## Ge<sub>3</sub>Sb<sub>4</sub> (space group Fd-3m)
HSE results
calculated VBM–CBM gap: 0.0 eV